Calculated properties

- the aqueous cleavage of the Si-O bond of Si(OH)3-OSi(OH)3 (a cluster model of SiO2) by H3PO4, 3 further explicit waters, etchant at 1 mol/L, an alternative to the lowest path found, associative path: r2SCAN-D4/SMD//B3LYP-D4 (remark: this method missed its lab check) free energy of activation ΔG_act (25 °C, max. rise from reactants or any prior minimum) 71.7 kJ mol⁻¹
- a bilayer of H-MoSeTe (Se-Mo-Te from the bottom) in AbA BaB stacking, sites lettered from the bottom, anions in capitals: DFT-LDA (remark: not checked against measurements) interlayer distance between facing atomic planes 3.154 angstrom, dipole potential step (upper vacuum relative to lower vacuum) 1259.1 mV, interlayer shear mode (SM) frequency for rigid layers 20.2 cm^-1, wavenumber of the rigid-layer breathing mode 30.7 cm^-1